clean NiAl(110), reaction Ru(EtCp)2 → C14H17Ru* + H* (by C-H scission; Ru(EtCp)2 = bis(ethylcyclopentadienyl)ruthenium), A = 0.92 nm², P = 10 Pa by transition-state theory on optB88-vdW//r²SCAN+rVV10 (remark: r2SCAN+rVV10 missed its lab check on sticking probabilities; crowded by its periodic images) -> Arrhenius activation energy of the surface reaction starting from the adsorbed state at 250 °C 0.90 eV, lg(k/s⁻¹) for the reaction starting from the adsorbed state, 250 °C 4.0, log10 of the rate constant of the reverse reaction in s⁻¹ at 250 °C 10.0, log10 of the reactive sticking coefficient at 250 °C -3.2
bare Ru(0001) surface, reaction C2H5S* + H2O → C2H6S + OH* at a full inhibitor layer of diethyl sulfide (bound by Et2S → C2H5S* + C2H5*; 2.5 per nm²), A = 1.57 nm², P = 10 Pa by transition-state theory on r²SCAN+rVV10 (remark: this method missed its lab check on layers' densities and losses; the reference surface relaxed to a lower form) -> Arrhenius activation energy of the surface reaction starting from the adsorbed state at 250 °C 1.14 eV, log10 of the pre-exponential factor for the reaction from the adsorbed state in s⁻¹ at 250 °C 12.4, lg(k/s⁻¹) for the reaction starting from the adsorbed state, 250 °C 1.4, log10 of the rate constant of the reverse reaction in s⁻¹ at 250 °C 12.2, −k<sub>B</sub> d ln k<sub>des</sub>/d(1/T) of the gaseous product at 250 °C 1.21 eV, log10 of the product desorption prefactor in s⁻¹ (250 °C) 17.8
TiN(111) slab with F adatoms filling all the positions that would continue the N sublattice, reaction F* + Hf(NMe2)4 → NMe2* + HfF(NMe2)3 (Hf(NMe2)4 = tetrakis(dimethylamido)hafnium), A = 0.93 nm², P = 10 Pa by transition-state theory on optB88-vdW//r²SCAN+rVV10 (remark: r2SCAN+rVV10 missed its lab check on sticking probabilities; crowded by its periodic images; the saddle may be that of another motion) -> Arrhenius activation energy of the surface reaction starting from the adsorbed state at 250 °C 1.74 eV, lg(k/s⁻¹) for the reaction starting from the adsorbed state, 250 °C -6.1, log10 of the reactive sticking coefficient at 250 °C -18.0
bare W(110) surface, reaction Mo(NMe2)4 → C8H23MoN4* + H* (by C-H scission; Mo(NMe2)4 = tetrakis(dimethylamido)molybdenum) at a full inhibitor layer of aniline (bound by aniline → C6H6N* + ½ H2; 2.7 per nm²), A = 1.48 nm², P = 10 Pa by transition-state theory on optB88-vdW//r²SCAN+rVV10 (remark: not checked against measurements; the inhibitors move aside, over an unknown barrier; with estimated vibrations) -> Arrhenius activation energy of the surface reaction starting from the adsorbed state at 250 °C 0.96 eV, lg(k/s⁻¹) for the reaction starting from the adsorbed state, 250 °C -0.6, log10 of the rate constant of the reverse reaction in s⁻¹ at 250 °C 7.3, log10 of the reactive sticking coefficient at 250 °C -10.8
surface-chlorinated (-111)-oriented monoclinic HfO<sub>2</sub> carrying 2.3 terminally bound and 6.9 bridge-bonded Cl per nm², reaction Cl* + Hf(NMe2)4 → NMe2* + HfCl(NMe2)3 (Hf(NMe2)4 = tetrakis(dimethylamido)hafnium), A = 1.31 nm², P = 10 Pa by transition-state theory on optB88-vdW//r²SCAN+rVV10 (remark: r2SCAN+rVV10 missed its lab check on sticking probabilities; a lower path may exist; includes the strain of a crowded layer) -> Arrhenius activation energy of the surface reaction starting from the adsorbed state at 250 °C 1.36 eV, lg(k/s⁻¹) for the reaction starting from the adsorbed state, 250 °C -3.4, log10 of the rate constant of the reverse reaction in s⁻¹ at 250 °C -2.3, log10 of the reactive sticking coefficient at 250 °C -14.8
bare Cu(111) surface, reaction [C2H5S]* + HfCl4 → Cl* + [C2H5S]HfCl3 at a full inhibitor layer of diethyl disulfide (bound by Et2S2 → 2 C2H5S*; 2.7 per nm²), A = 1.48 nm², P = 10 Pa by transition-state theory on rev-vdW-DF2//r²SCAN+rVV10 (remark: not checked against measurements; from a constrained structure, not a true saddle; the products lie above the transition state; the top may be a constrained point on the way into the layer; with estimated vibrations) -> Arrhenius activation energy of the surface reaction starting from the adsorbed state at 250 °C 0.15 eV, lg(k/s⁻¹) for the reaction starting from the adsorbed state, 250 °C 11.0, log10 of the reactive sticking coefficient at 250 °C -5.0
2×1 reconstruction of Si(100) with one OH and one H coadsorbed on each dimer and OH at the same end of every dimer in a row, reaction O-[C3H9Si]* + Hf(NMe2)4 → O-Hf(NMe2)3* + [C3H9Si]NMe2 (Hf(NMe2)4 = tetrakis(dimethylamido)hafnium) at a full inhibitor layer of (dimethylamino)trimethylsilane (bound by SiMe3(NMe2) + H* → SiC3H9* + C2H7N; 3.4 per nm²), A = 1.18 nm², P = 10 Pa by transition-state theory on rev-vdW-DF2//r²SCAN+rVV10 (remark: not checked against measurements; from a constrained structure, not a true saddle; with estimated vibrations) -> Arrhenius activation energy of the surface reaction starting from the adsorbed state at 250 °C 4.48 eV, lg(k/s⁻¹) for the reaction starting from the adsorbed state, 250 °C -33.3, log10 of the reactive sticking coefficient at 250 °C -48.5
Mo(110)-(2×1)-O (0.5 ML, threefold hollow sites), reaction Ru(EtCp)2 → C14H17Ru* + H* (by C-H scission, on the surface's metal atoms; Ru(EtCp)2 = bis(ethylcyclopentadienyl)ruthenium) at a full inhibitor layer of aniline (bound by aniline → C6H6N* + ½ H2; 3.9 per nm²), A = 1.82 nm², P = 10 Pa by transition-state theory on rev-vdW-DF2//r²SCAN+rVV10 (remark: not checked against measurements; with estimated vibrations) -> Arrhenius activation energy of the surface reaction starting from the adsorbed state at 250 °C 3.12 eV, lg(k/s⁻¹) for the reaction starting from the adsorbed state, 250 °C -16.5, log10 of the rate constant of the reverse reaction in s⁻¹ at 250 °C 9.1, log10 of the reactive sticking coefficient at 250 °C -30.0